First-principles data

Task: estimate the r²SCAN+rVV10 result for the (11-20) surface of LaCuS2 [P3m1] (12.1 Å film).
Answer: valence band maximum below the vacuum level 4.1 eV

Task: estimate the HSE result for the (010) surface of MgCu2SiSe3Te [Cm] (16.3 Å film).
Answer: electron affinity (EA) 3.7 eV

Q: What does HSE12s give for a (0001) slab of NiCu2Al2 (about 10 Å thick (on the ordered crystal's own axes))?
A: The DOS within ~0.2 eV of EF is 0.379 states/eV per atom.

Task: estimate the HISS result for the (110) surface of NbVRu2 [P4/mmm] (6.2 Å film).
Answer: vacuum work function 4.7 eV